Rb<sub>2</sub>Zn<sub>2</sub>TeO<sub>6</sub> [C2/m] was studied in DFT-r2SCAN, where its m<sub>h</sub>* along b equals 1.4 m_0, its effective hole mass along a direction 6° from the a axis equals 6.7 m_0 and its effective mass of holes at 6° to the ab-plane normal equals 38 m_0. MgSnGeO<sub>5</sub> [C2/c] was studied in DFT-r2SCAN, where its hole mass 6° off [101] equals 1.7 m_0, its m<sub>h</sub>* along b equals 4.2 m_0 and its effective hole mass m<sub>h</sub> parallel to [10−1] equals 5.6 m_0. Within DFT-r2SCAN, RbCuF<sub>5</sub> [P4/mmm] is found to have a m* of holes parallel to the (001) plane of 31 m_0 and a hole eff. mass (c direction) of 0.20 m_0. KGdMgSe<sub>3</sub> [Cmcm] was studied in r²SCAN+rVV10, where its hole eff. mass (a direction) equals 1.1 m_0, its m<sub>h</sub>* along b equals 1.6 m_0 and its hole eff. mass (c direction) equals 8.3 m_0. Zn<sub>3</sub>PCl<sub>3</sub> [Pm] was studied in r²SCAN+rVV10, where its m<sub>h</sub>* along b equals 0.17 m_0, its effective mass of holes at 11° to the c-axis equals 2.7 m_0 and its effective mass of holes at 11° to the bc-plane normal equals 3.1 m_0. Within r²SCAN+rVV10, C<sub>7</sub>H<sub>12</sub>ClO<sub>6</sub>P [P-1] is found to have a hole mass 28° off [11−1] of 11 m_0 and a hole mass 13° off [1−1−1] of 33 m_0. Rb2MoS4 [Pnma] was studied in r²SCAN+rVV10, where its m<sub>h</sub>* along b equals 0.88 m_0, its hole eff. mass (c direction) equals 2.5 m_0 and its hole eff. mass (a direction) equals 5.5 m_0. Sr<sub>6</sub>Sc<sub>2</sub>Al<sub>4</sub>O<sub>15</sub> [C2] was studied in DFT-r2SCAN, where its effective mass of holes at 17° to the bc-plane normal equals 6.2 m_0, its m<sub>h</sub>* along b equals 6.5 m_0 and its effective mass of holes at 17° to the c-axis equals 9.6 m_0. BiInS<sub>3</sub> [Pnma] was studied in r²SCAN+rVV10, where its hole eff. mass (c direction) equals 1.2 m_0, its m<sub>h</sub>* along b equals 1.2 m_0 and its hole eff. mass (a direction) equals 2.3 m_0. SrSnF<sub>4</sub> [P4/mmm] was studied in DFT-r2SCAN, where its m* of holes parallel to the (001) plane equals 3.0 m_0 and its hole eff. mass (c direction) equals 2.1 m_0. Within DFT-r2SCAN, Y6MoO12 [R-3] is found to have a m* of holes parallel to the (001) plane of 3.0 m_0 and a hole eff. mass (c direction) of 8.7 m_0. Within r²SCAN+rVV10, WMo<sub>2</sub>Se<sub>6</sub> [P3m1] is found to have a m* of holes parallel to the (001) plane of 0.93 m_0 and a hole eff. mass (c direction) of 2.3 m_0. AgRhSnS<sub>4</sub> [Imma] was studied in DFT-r2SCAN, where its hole eff. mass (a direction) equals 0.39 m_0, its hole eff. mass (c direction) equals 2.9 m_0 and its m<sub>h</sub>* along b equals 4.3 m_0. Cs3PbCo2F9 [P-3m1] was studied in r²SCAN+U, where its m* of holes parallel to the (001) plane equals 24 m_0. Within DFT-r2SCAN, zinc orthostannate (Zn<sub>2</sub>SnO<sub>4</sub>) [Cmmm] is found to have a hole eff. mass (a direction) of 0.96 m_0, a hole eff. mass (c direction) of 14 m_0 and a m<sub>h</sub>* along b of 29 m_0. NH<sub>4</sub>Y(C<sub>2</sub>O<sub>4</sub>)(SO<sub>4</sub>)·H<sub>2</sub>O [P2<sub>1</sub>/c] was studied in r²SCAN+rVV10, where its effective hole mass along a direction 4° from the a axis equals 7.0 m_0 and its m<sub>h</sub>* along b equals 45 m_0. Within r²SCAN+rVV10, RbCd3Br7 [C2/m] is found to have a m<sub>h</sub>* along b of 0.79 m_0, a hole mass 9° off [101] of 1.3 m_0 and an effective mass of holes at 23° to the ab-plane normal of 4.7 m_0. sodium tetrachloroiodate (NaICl<sub>4</sub>) [C2/c] was studied in r²SCAN+rVV10, where its effective mass of holes at 12° to the ab-plane normal equals 7.1 m_0, its m<sub>h</sub>* along b equals 13 m_0 and its effective hole mass along a direction 12° from the a axis equals 22 m_0. In3SiF7 [Cm] was studied in r²SCAN+rVV10, where its effective mass of holes at 2° to the c-axis equals 0.62 m_0, its m<sub>h</sub>* along b equals 1.0 m_0 and its effective mass of holes at 2° to the bc-plane normal equals 13 m_0. Within DFT-r2SCAN, MgGaF<sub>5</sub> [Immm] is found to have a hole eff. mass (c direction) of 2.5 m_0, a m<sub>h</sub>* along b of 3.1 m_0 and a hole eff. mass (a direction) of 8.1 m_0. ordered Cs<sub>0.5</sub>Rb<sub>0.5</sub>CuS [P2<sub>1</sub>/m] was studied in r²SCAN+rVV10, where its m<sub>h</sub>* along b equals 0.24 m_0 and its hole eff. mass (c direction) equals 11 m_0. Within DFT-r2SCAN, AuAsOSe [P21] is found to have a hole eff. mass (a direction) of 0.77 m_0 and a m<sub>h</sub>* along b of 2.9 m_0. C16H13BrO4 [P-1] was studied in r²SCAN+rVV10, where its hole eff. mass (a direction) equals 3.9 m_0 and its hole mass 18° off [011] equals 40 m_0. Ag<sub>2</sub>Si<sub>2</sub>O<sub>5</sub> [Pbcn] was studied in DFT-r2SCAN, where its m<sub>h</sub>* along b equals 2.5 m_0, its hole eff. mass (a direction) equals 4.2 m_0 and its hole eff. mass (c direction) equals 6.5 m_0. Within DFT-r2SCAN, Cs<sub>2</sub>K<sub>3</sub>TlF<sub>6</sub> [C2/m] is found to have a m<sub>h</sub>* along b of 2.9 m_0 and an effective mass of holes at 4° to the c-axis of 24 m_0. ordered TlI<sub>0.8</sub>Cl<sub>0.2</sub> [I4] was studied in r²SCAN+rVV10, where its m* of holes parallel to the (001) plane equals 0.52 m_0 and its hole eff. mass (c direction) equals 0.43 m_0. lacroixite (NaAl(PO<sub>4</sub>)F) was studied in DFT-r2SCAN, where its effective mass of holes at 12° to the bc-plane normal equals 2.2 m_0, its m<sub>h</sub>* along b equals 3.7 m_0 and its effective mass of holes at 12° to the c-axis equals 9.8 m_0. Rb2KHgF6 [P-1] was studied in DFT-r2SCAN, where its effective mass of holes normal to the (010) plane equals 1.2 m_0. Within DFT-r2SCAN, V<sub>2</sub>O<sub>3</sub>(SO<sub>4</sub>)<sub>2</sub> [P2<sub>1</sub>/c] is found to have a hole eff. mass (c direction) of 4.0 m_0 and a m<sub>h</sub>* along b of 17 m_0. Within DFT-r2SCAN, potassium hexafluoroplatinate(IV) (K<sub>2</sub>PtF<sub>6</sub>) [P-3m1] is found to have a m* of holes parallel to the (001) plane of 9.3 m_0 and a hole eff. mass (c direction) of 6.4 m_0. Within r²SCAN+U, Mn3Cr2O8 [C2/m] is found to have a hole mass 11° off [101] of 2.5 m_0, a m<sub>h</sub>* along b of 2.8 m_0 and a hole mass 22° off [10−1] of 6.2 m_0. Within DFT-r2SCAN, Rb<sub>2</sub>PdF<sub>4</sub> [P4/mmm] is found to have a hole eff. mass (c direction) of 0.65 m_0.